{"compound": "(1 1 0)-oriented orthorhombic Rh3Co7 surface", "space_group": "Amm2", "system": "3.9 Å film", "method": "DFT (PBEsol)", "net moment [μB/atom]": 1.58}
{"compound": "orthorhombic Ni4CuAg2", "space_group": "Cmcm", "method": "r2SCAN meta-GGA", "net moment [μB/atom]": 0.37}
{"compound": "(0 0 1)-oriented tetragonal ZrCo4P2 surface", "space_group": "P4_2/mnm", "system": "7.0 Å film", "method": "HSE06 hybrid DFT", "net moment [μB/atom]": 0.88}
{"compound": "triclinic Fe4P2O11", "space_group": "P-1", "method": "r2SCAN meta-GGA", "remark": "not the ground state", "net moment [μB/atom]": 1.18}
{"compound": "(10-10)-oriented hexagonal Y2MnGa3 surface", "space_group": "P6_3/mmc", "system": "14.3 Å film", "method": "HSE06 hybrid DFT", "net moment [μB/atom]": 0.64}
{"compound": "(1 0 0)-oriented tetragonal Y3Fe2B2N3 surface", "space_group": "I4/mmm", "system": "6.8 Å film", "method": "DFT-LDA", "net moment [μB/atom]": 0.29}
{"compound": "(0 0 1)-oriented tetragonal CrAg8 surface", "space_group": "I4/mmm", "system": "8.1 Å film", "method": "HSE06 hybrid DFT", "net moment [μB/atom]": 0.55}
{"compound": "MnFeCoNi", "space_group": "P3m1", "method": "DFT (PBEsol)", "net moment [μB/atom]": 0.43, "measured": "MnFeCoNi (fcc, Fm-3m): saturation moment per atom 0.19 μB (as-cast, not at 0 K)"}
{"compound": "NiWO4", "space_group": "P21/c", "method": "vdW-DF-cx", "net moment [μB/atom]": 0.33}
{"compound": "(0 0 1)-oriented cubic Mn4CuS8 surface", "space_group": "F-43m", "system": "9.2 Å film", "method": "WC", "remark": "not the ground state", "net moment [μB/atom]": 0.95}
{"compound": "(1 1 0)-oriented cubic TaRu2Fe surface", "space_group": "Fm-3m", "system": "6.5 Å film", "method": "PBEsol+SOC", "net moment [μB/atom]": 0.89}
{"compound": "(1 0 0)-oriented tetragonal ScMn2Al5 surface", "space_group": "I4/mmm", "system": "9.8 Å film", "method": "DFT (PBEsol)", "net moment [μB/atom]": 0.67}
{"compound": "(1 0 0)-oriented tetragonal CsGdTe4 surface", "space_group": "P4/nbm", "system": "13.5 Å film", "method": "r2SCAN meta-GGA", "net moment [μB/atom]": 1.17}
{"compound": "Sr2InReO6", "space_group": "P21/c", "system": "(010) surface, 11.5 Å film", "method": "HSE06 hybrid DFT", "remark": "doubtful: two programs disagree under PBEsol", "net moment [μB/atom]": 0.20}
{"compound": "tetragonal Pb2HfRuO6", "space_group": "I4/m", "method": "HSE06 hybrid DFT", "net moment [μB/atom]": 0.20}
{"compound": "(1 0 0)-oriented orthorhombic Ni3Cu surface", "space_group": "Imm2", "system": "7.4 Å film", "method": "DFT (PBEsol)", "net moment [μB/atom]": 0.46}